First-principles data

Mg3ZnS4 in Pm-3m, -1.5% biaxial strain in the (001) plane; PBEsol; energy relative to the unstrained cell: 4.762 meV/atom; mean in-plane stress, positive in tension: -2.849 GPa
InScAl$_{2}$O$_{6}$ in P2$_{1}$/c, +1% (001) biaxial strain, out-of-plane dimension fixed; r²SCAN; energy relative to the unstrained cell: 2.358 meV/atom; mean in-plane stress, positive in tension: 3.366 GPa